DFT results

B1WC predicts that Cu2Tl2Se3S (C2) (at 4 GPa) has a volume per atom of 22.6 Å³/atom. DFT-r2SCAN gives tetragonal AlIn₂P₂As (I-4m2) (+0.8% (001) biaxial strain) a volume per atom of 24.8 Å³/atom. DFT-PBEsol gives orthorhombic La₂In₃AgS₈ (lanthanum indium silver sulfide) (Imm2) a ΔEf of -1.02 eV/atom. PBE0-1/3 predicts that cubic NiZrF₆ (nickel zirconium fluoride) (Fm-3m) (+0.75% (001) biaxial strain) has a min. optical phonon freq. at Γ (imag. as negative) of 39.10 cm-1. DFT-PBEsol predicts that tetragonal intermetallic Ag₂Cu₂Sn (I4mm) (remark: doubtful: it relaxed to a cell whose proportions differ from the given one's by over 8%) has a ΔEf of 0.10 eV/atom. DFT-r2SCAN gives tetragonal intermetallic MgZr₄Cu (P4/mmm) a ΔEf of -0.07 eV/atom. r²SCAN+D3(BJ) gives HfZrS4 (P2/m) a volume per atom of 22.8 Å³/atom. DFT-HSE06 gives trigonal GaGeP (P3m1) (shear strain of +1.5% between the [0001] and [11-20] directions) (remark: without LO-TO splitting) a highest-frequency Γ mode without LO–TO splitting of 384 cm-1. vdW-DF-C09 gives Sc4Zn3CdSn4 (Imm2) (remark: doubtful: it includes the strain energy of another functional's geometry) a ΔEf of -0.43 eV/atom. DFT-PBEsol predicts that Be2Zn2STe3 (Pmm2) has a volume per atom of 22.6 Å³/atom. PET-OMat-S (machine-learned potential) predicts that hexagonal CsCdP (cesium cadmium phosphide) (P-6m2) has a volume per atom of 33.7 Å³/atom. rev-vdW-DF2 gives orthorhombic intermetallic TaMo₂Cu₆Al₃ (Cmmm) (remark: doubtful: it includes the strain energy of another functional's geometry) an enthalpy of mixing ΔH_mix from the P4/mmm end members TaCu₂Al and MoCu₂Al of -17.44 meV per atom.